Calculated properties

compound & symmetry & theory & E_above_hull [meV/atom] & atomisation energy per atom [eV/atom] & crystallographic density D_x [g/cm3] \\
\hline
CaV4O6 & Cmcm & r2SCAN & 4 & 6.08 & 4.97 \\